Computed values

Calculations on Zr₂CrSi₂ (space group No. 12) with r²SCAN with spin–orbit coupling yield an orbital magnetic moment of chromium with spins along the b axis of -0.019 Bohr magnetons and an orbital moment μ_L of Cr for spins parallel to [1 0 0.93] of -0.016 Bohr magnetons.

Calculations on the 197Au Mössbauer spectrum of Pd₃Au₃In (space group No. 166) with r²SCAN yield a quadrupolar splitting for Au of 1.86 mm/s, a zz component of the Au electric-field-gradient tensor in its principal axis system of 17.4 ×10²¹ V/m² and an Au-site field-gradient asymmetry parameter of 0.13.

Calculations on Rh₃PtGa₂ (space group No. 10) with r²SCAN yield a zz component of the Pt electric-field-gradient tensor in its principal axis system of -4.44 ×10²¹ V/m² and a Pt-site field-gradient asymmetry parameter of 0.36.

With r²SCAN, we obtain for the 193Ir Mössbauer spectrum of Na₃Ag₂IrO₆ (space group No. 12) a quadrupolar splitting for Ir of 0.31 mm/s, a zz component of the Ir electric-field-gradient tensor in its principal axis system of 1.99 ×10²¹ V/m² and an Ir-site field-gradient asymmetry parameter of 0.11.

With r²SCAN, we obtain for CeCuAl₃ (space group No. 107) an avg. Bader vol. (Ce) of 21.9 Å3, an avg. Bader vol. (Cu) of 25.8 Å3 and an avg. Bader vol. (Al) of 15.8 Å3.

With r²SCAN with spin–orbit coupling, we obtain for MnCu₂Al₃ (space group No. 123) a magnetocrystalline anisotropy energy per unit volume of 0.22 MJ/m³, an E_MCA of 0.11 meV per magnetic atom, a magnetic anisotropy field H_K of 1.3 T, a magnetic hardness parameter κ of 1.23 and a theoretical limit of the magnetic energy product (BH)_max of 37 kJ/m³.

Calculations on RhPt₂Ag (space group No. 166) with r²SCAN yield an average spin moment m_s per Rh site including the moments it induces of 1.03 Bohr magnetons and an average spin moment m_s per Pt site including the moments it induces of 0.27 Bohr magnetons.

With r²SCAN+U, we obtain for Ag₂CuHgF₆ (space group No. 14) a zz component of the Hg electric-field-gradient tensor in its principal axis system of -28.3 ×10²¹ V/m², a Hg-site field-gradient asymmetry parameter of 0.21, a magnitude of the Hg quadrupole coupling constant of 265 MHz and a frequency of the uppermost Hg NQR line of 134 MHz.

With r²SCAN with spin–orbit coupling, we obtain for Zr₃AlC₂ MAX phase (space group No. 194) (remark: The undoped crystal's own electrons and holes change the coefficient by 10 μV/K or more up to 10²¹ per cm³ at 300 K, up to 10²¹ at 600 K and up to 10²¹ at 900 K, and the second set's often at heavier doping and lower temperature too. Those values hang on the overlap, and on giving electrons and holes the same relaxation time. r2SCAN can close a real gap. HSE06 gives these bands no gap) an undoped electrical conductivity over relaxation time along the c axis at 300 K of 55 ×10¹⁸ per Ω m s, an undoped electrical conductivity over relaxation time along the c axis at 600 K of 61 ×10¹⁸ per Ω m s and an undoped electrical conductivity over relaxation time along the c axis at 900 K of 67 ×10¹⁸ per Ω m s.

Calculations on a substitutional W impurity at the Ta site in wolframite InTaO₄ (in the growth limit that most favours this defect) with r²SCAN with HSE06 band edges yield an E_f(q = +1, E_F = E_VBM) of -3.60 eV, an E_f(q = 0, E_F = E_VBM) of 0.55 eV, an E_f(q = -1, E_F = E_VBM) of 5.22 eV, an E_f(q = -2, E_F = E_VBM) of 10.45 eV and an E_f(q = -3, E_F = E_VBM) of 16.02 eV.

Calculations on Mn₃AlO₆ (space group No. 2) with r²SCAN+U yield a Mn 3d partial density of states at the Fermi level per eV per Mn atom of 0.17, an Al 3p partial density of states at the Fermi level per eV per Al atom of 0.013 and an O 2p partial density of states at the Fermi level per eV per O atom of 0.087.

Calculations on Y₃SnCN (space group No. 164) with r²SCAN with spin–orbit coupling yield a magnetocrystalline anisotropy energy per unit volume of 0.016 MJ/m³.

Calculations on interstitial O in MgSb2O4 (space group P42/mbc) (in the growth that favours it most) with r²SCAN with HSE06 band edges yield an E_f(q = +2, E_F = E_VBM) of 0.08 eV.

With r²SCAN+rVV10, we obtain for CaAuScTe₃ (space group No. 11) a zz component of the Au electric-field-gradient tensor in its principal axis system of 11.0 ×10²¹ V/m² and an Au-site field-gradient asymmetry parameter of 0.63.

Calculations on a substitutional Sb impurity at the Ge site in BaGa₂Ge₂O₈ (space group No. 14) (4e site at (0.44, 0.7, 0.07), most favorable growth conditions for the defect) with r²SCAN with HSE06 band edges yield an E_form (E_F at midgap) of 0.83 eV.

Calculations on Ba3CaPt2O9 (space group P-3m1) with HSE06 yield a calculated bandgap of 0.44 eV.

Calculations on W₃MnIr₄ (space group No. 139) with r²SCAN with spin–orbit coupling yield a m_orb(Mn) for M ∥ [110] of 0.040 Bohr magnetons.

With r²SCAN, we obtain for orthorhombic Y₂Mo₃O₁₂ (space group No. 60) a one-dimensional rms displacement of Y atoms at 0 K of 0.040 Å, a one-dimensional rms displacement of Mo atoms at 0 K of 0.040 Å and a one-dimensional rms displacement of O atoms at 0 K of 0.076 Å.

With r²SCAN with spin–orbit coupling, we obtain for YCoPd₂Ga₄ (space group No. 166) an orbital moment μ_L of Co for spins parallel to [0.50 1 0.08] of 0.063 Bohr magnetons.

With r²SCAN with spin–orbit coupling, we obtain for Nd₂Ti₂O₅S₂ (space group No. 139) (remark: The undoped crystal's own electrons and holes change the coefficient by 10 μV/K or more up to 10¹⁸ per cm³ at 900 K, and the second set's often at heavier doping and lower temperature too. Those values hang on the gap, and on giving electrons and holes the same relaxation time. r2SCAN usually makes a gap too narrow. In the DFT code and without spin-orbit coupling, HSE06 gives these bands a gap of 2.03 eV) an intrinsic Seebeck coefficient at 600 K of 15 μV/K.

Calculations on the 197Au Mössbauer spectrum of NbPd6Au2 (space group P42/mnm) with r²SCAN yield a quadrupolar splitting for Au of -1.14 mm/s, a zz component of the Au electric-field-gradient tensor in its principal axis system of -10.7 ×10²¹ V/m² and an Au-site field-gradient asymmetry parameter of 0.23.

With HSE06, we obtain for Ca2La2N3 (space group C2/m) a calculated bandgap of 0.65 eV.

Calculations on the 197Au Mössbauer spectrum of Cu₂Au₂Bi (space group No. 127) with r²SCAN yield a quadrupolar splitting for Au of 1.43 mm/s, a zz component of the Au electric-field-gradient tensor in its principal axis system of 13.5 ×10²¹ V/m² and an Au-site field-gradient asymmetry parameter of 0.01.

With r²SCAN, we obtain for the 193Ir Mössbauer spectrum of NbIrGe (space group Pnma) a quadrupolar splitting for Ir of 0.42 mm/s, a zz component of the Ir electric-field-gradient tensor in its principal axis system of 2.57 ×10²¹ V/m² and an Ir-site field-gradient asymmetry parameter of 0.66.

With r²SCAN with HSE06 band edges, we obtain for a substitutional Si impurity at the vanadium site in BiMgVO₅ (space group No. 14) (in the growth limit that most favours this defect) (remark: further charges may be stable) an E_f(q = 0, E_F = E_VBM) of 1.51 eV and an E_f(q = -1, E_F = E_VBM) of 2.69 eV.

Calculations on MnCuAu₂ (space group No. 59) with r²SCAN yield a zz component of the Au electric-field-gradient tensor in its principal axis system of -4.75 ×10²¹ V/m², an Au-site field-gradient asymmetry parameter of 0.08, a magnitude of the Au quadrupole coupling constant of 62.8 MHz and a frequency of the uppermost Au NQR line of 31.4 MHz.

Calculations on K₂Ag(CO₃)₂ (space group No. 12) with r²SCAN shifted to the HSE06 gap yield a n at 589 nm of 1.80.

Calculations on Na₂Ru₂O₇ (space group No. 12) with r²SCAN yield a Neel temperature of 65 K and a lowest magnon propagation speed of 16 km/s.

Calculations on Ca₆N₃Se (space group No. 11) with r²SCAN yield a per-atom electron population of the occupied N(2p) states of 4.9, a nitrogen 2p band centre (filled states only, valence band top at zero) of -1.90 eV, a per-atom electron population of the occupied Se(4p) states of 5.4 and a selenium 4p band centre (filled states only, valence band top at zero) of -3.41 eV.

With r²SCAN, we obtain for the 193Ir Mössbauer spectrum of double perovskite Sr₂YIrO₆ (space group No. 14) a quadrupolar splitting for Ir of -1.50 mm/s, a zz component of the Ir electric-field-gradient tensor in its principal axis system of -8.68 ×10²¹ V/m² and an Ir-site field-gradient asymmetry parameter of 0.88.

With r²SCAN, we obtain for CsIr₂As₂ (space group No. 139) a magnitude of the Ir quadrupole coupling constant of 225 MHz and a frequency of the uppermost Ir NQR line of 112 MHz.

With r²SCAN with spin–orbit coupling, we obtain for Hf₆FeGa₂ (space group No. 189) a magnetocrystalline anisotropy energy per unit volume of 0.17 MJ/m³ and an E_MCA of 0.18 meV per magnetic atom.